Simulation summary

DFT-PBEsol run on Ga6As3PSb2 (P1), biaxial ε∥ = -1.5%, (001) plane finished: effective mass of electrons = 0.03 m_0
DFT-PBEsol run on Li2La (Fd-3m) finished: a-axis length = 8.466 Å, mass density = 3.345 g cm⁻³, avg. NN distance rNN = 3.165 Å
PBE0 run on AlVC2 (P63mc) finished: calculated band gap Eg = 1.91 eV
DFT-PBEsol run on HfTiO4 (C2/m) finished: mean atomic volume = 12.7 Å³/atom